First-principles data

MgCdSnGeO6 (R3), -3% biaxial strain in the (0001) plane
functional: DFT-PBEsol
volume: 11 Å^3/atom

Hf2ZrTi3H6 (Pm), +2.4% [001] uniaxial strain
functional: DFT-PBE
electronic DOS in a window of about ±0.4 eV centered on the Fermi energy: 0.603 states/eV per atom
energy relative to the unstrained structure: 3.149 meV atom⁻¹
applied uniaxial stress (σ > 0 for tension): 3.639 GPa

ScB4N5 (R3m)
functional: MACE-MPA-0 (machine-learned potential)
ΔEf: -0.9 eV per atom

wurtzite BeSe
functional: PBE0
theoretical smallest direct gap: 5.663 eV
measured: BeSe (zincblende, F-43m): smallest direct gap = 5.5 eV (direct gap at zone centre)

ZrSi3O8 (C2/m)
functional: vdW-DF-C09
volume: 9 Å^3/atom

ordered Si0.375Ge0.625 (Pmm2), -0.75% isotropic strain within the (100) plane
functional: GFN1-xTB (tight binding)
volume: 23 Å^3/atom

LaIrPb3 (I4mm)
functional: DFT-PBE
remark: without LO-TO splitting
top zone-centre optical mode: 167 1/cm

NiSi (Pmmn), at 8 GPa
functional: vdW-DF-cx
electronic DOS in a window of about ±0.2 eV centered on the Fermi energy: 0.273 states/eV per atom
average Fermi velocity: 5.850 10⁵ m/s

Si2GeN4 (P21/m), +1% uniaxial strain along [100]
functional: DFT (LDA)
distance from germanium to the furthest atom in its first coordination sphere: 1.845 Å
mean ε_trans: -0.282 %

Sc5AlN6 (P31m)
functional: DFT-PBE
remark: doubtful
static dielectric constant ε0: 25

NaAuClBr (R3m)
functional: HSE06@PBE
theoretical smallest direct gap: 1.073 eV

CaZnO2 (P3m1), -3% isotropic strain within the (11-20) plane
functional: DFT (LDA)
remark: without LO-TO splitting
top zone-centre optical mode: 551 1/cm

SbBa3 (Fm-3m)
functional: BLYP
remark: without LO-TO splitting
top zone-centre optical mode: 73 1/cm

AlN, +2.4% isotropic strain within the (0001) plane
functional: PBE+D4
softest optical mode frequency at q = 0 (negative if unstable): 246.5 1/cm
average high-frequency dielectric constant: 4.566
measured: unstrained AlN (P63mc): electronic permittivity = 4.6

CdHgTe2 (P3m1), +1.5% biaxial strain in the (0001) plane
functional: Stillinger-Weber (force field)
remark: without LO-TO splitting
top zone-centre optical mode: 195 1/cm

W2NbCN2 (Pm)
functional: DFT (LDA)
remark: doubtful: it includes the strain energy of another functional's geometry
ΔEf: -0.7 eV per atom

Ti3CN2 (C2/m)
functional: DFT-PBEsol
ΔEf: -1.6 eV per atom

ordered Sn0.5Ge0.5Se1.25S0.75, atomically thin sheet, +2.4% equibiaxial in-plane strain
functional: DFT-PBEsol
theoretical VBM–CBM gap: 0.5 eV

YGa2AlN4 (P2/m), fixed YSc2AlN4 cell
functional: r2SCAN+rVV10
θD from the mean sound velocity: 480.2 K

Al2B3N5 (C2), +1.5% isotropic strain within the (001) plane
functional: DFT-PBEsol
conduction-band effective mass: 0.40 m_0

BaNa2S2 (P-3m1)
functional: r2SCAN+D3(BJ)
volume: 27 Å^3/atom

In2AlSb3 (I-4m2)
functional: DFT-PBEsol
volume: 33 Å^3/atom

Zn2Ge (Fd-3m)
functional: DFT-PBEsol
ρ: 6.985 g/cm3
⟨dNN⟩: 2.724 Å
cell length a: 7.286 Å
mean distance d_avg of the 6 nearest atoms from the Zn site: 2.576 Å

ZrSi2O6 (C222)
functional: SevenNet-0+D3(BJ) (machine-learned potential)
volume: 17 Å^3/atom

alpha-Sr3P2O8 (R-3m)
functional: DFT-r2SCAN
cell length a: 5.394 Å
unit-cell parameter c: 19.82 Å
ρ: 4.517 g/cm3
⟨dNN⟩: 1.758 Å
minimum distance from Sr to its nearest neighbors: 2.441 Å
distance from strontium to the furthest atom in its first coordination sphere: 2.752 Å
measured: a = 5.389, c = 19.79 Å (rhombohedral, hexagonal axes), density = 4.53 g/cm³ (trigonal)

CoNiAl2 (P4/mmm), +1.2% isotropic strain within the (100) plane
functional: PET-OMAD-S (machine-learned potential)
softest optical mode frequency at q = 0 (negative if unstable): 173.7 1/cm

CrCdSTe (P3m1), +1% [1-100] uniaxial strain
functional: DFT-PBEsol
magnetic moment: 0.9 Bohr magnetons per atom

AgIn (C2/m)
functional: DFT-r2SCAN
softest optical mode frequency at q = 0 (negative if unstable): 56.90 1/cm

ordered GaP0.5As0.5 (Pmn21), +1% isotropic strain within the (001) plane
functional: mBJ
directional harmonic mean hole mass ⟨1/mh*⟩⁻¹: 0.247 m_0

Li4SrSe2I2 (P4/mmm), -2% [110] uniaxial strain
functional: PET-OMAD-S (machine-learned potential)
volume: 27 Å^3/atom

Zr2SnPtS8 (C2/c)
functional: DFT-PBEsol
remark: doubtful
directional harmonic mean hole mass ⟨1/mh*⟩⁻¹: 0.704 m_0

Mn2AlB2 MAB phase (Cmmm)
functional: DFT-PBE
magnetic moment: 0.2 Bohr magnetons per atom